First-principles data

According to DFT (LDA), ordered SrHf0.5Zr0.5O3 (I4/m, No. 87) (remark: doubtful: it includes the strain energy of another functional's geometry) has a ΔH_mix relative to SrZrO3 (I4/mcm) and SrHfO3 (I4/mcm) of -0.075 meV/atom.